First-principles data

According to r2SCAN+rVV10, the ligand transfer F* + AlCl(CH3)2 → CH3* + AlFCl(CH3), which hands CH3 to a top Hf atom (originally bonded to 5 F and 3 O; already with 2 CH3 in place of as many F) on fluorine-terminated m-HfO₂(1̄11) with a F surface density of 18.3 nm⁻² (1.31 nm² cell) (remark: the starting surface has a lower form; the surface is metastable, as it has a lower form) has a Bader charge of the reacting Hf atom at the transition state of 2.54 e, a Bader charge of the reacting F atom at the transition state of -0.86 e, a Bader charge of the reacting Al atom at the transition state of 2.44 e and a Bader charge of the reacting C atom at the transition state of -0.59 e. At the r2SCAN+rVV10 level, the reaction HfCp(NMe2)3 → Hf(C5H5)(NMe2)2* + NMe2* (HfCp(NMe2)3 = (cyclopentadienyl)tris(dimethylamido)hafnium) at a full inhibitor layer of ethanol (bound by EtOH → C2H5O* + ½ H2; 4.7 per nm²), less one molecule per cell, on bare Cu(111) (1.48 nm² cell) (remark: an unconfirmed saddle; includes a rearrangement of the surface; the inhibitors move aside, over an unknown barrier) shows a Bader charge of the reacting Hf atom at the transition state of 2.43 e and a Bader charge of the reacting N atom at the transition state of -1.07 e. At the r2SCAN+rVV10 level, the reaction O-Hf(NEtMe)3* + MeOH → O-Hf(NEtMe)2(OMe)* + HNEtMe (co-reactant's ligand exchange; following O-H* + Hf(NEtMe)4 → O-Hf(NEtMe)3* + HNEtMe; the grafted Hf is bonded to one O and one OH of the surface) on hydroxylated α-cristobalite SiO₂(101) with 4.9 single silanols per nm² (1.63 nm² cell) shows a Bader charge of the reacting Hf atom at the transition state of 2.57 e and a Bader charge of the reacting N atom at the transition state of -1.25 e. According to r2SCAN+rVV10, the ligand transfer F* + SiCl4 → Cl* + SiFCl3, which hands Cl to a top Hf atom (originally bonded to 6 F) on HfF₄(100) surface (1.52 nm² cell) has a Bader charge of the reacting Hf atom at the transition state of 2.90 e, a Bader charge of the reacting F atom at the transition state of -0.81 e, a Bader charge of the reacting Si atom at the transition state of 3.01 e and a Bader charge of the reacting Cl atom at the transition state of -0.66 e. At the r2SCAN+rVV10 level, the reaction HfCp(NMe2)3 → Hf(C5H5)(NMe2)2* + NMe2* (HfCp(NMe2)3 = (cyclopentadienyl)tris(dimethylamido)hafnium) on Ru(0001), with a full layer of H in fcc hollows (1.01 nm² cell) (remark: crowded by its periodic images) shows a Bader charge of the reacting Hf atom at the transition state of 2.28 e and a Bader charge of the reacting N atom at the transition state of -1.01 e.